Simulation summary

We ran DFT-r2SCAN on CsRh8Be2Al4Te2 in P4/mmm and found that its net spin moment is 0.00 μB per atom. When H in an interstitial position (H_i) in spinel magnesium orthogermanate is calculated with DFT-r2SCAN, the V(host + one H atom) − V(host) is 10.2 Å^3 and the change in total magnetization of the cell upon insertion of one H atom is 0.00 μ_B. We ran DFT-r2SCAN on Se5S in C2 and found that its volume per atom is 28.9 Å3/atom. When AlTiCS2 (132) in Cmcm is calculated with DFT-PBEsol, the surface energy γ is 0.07 J/m2.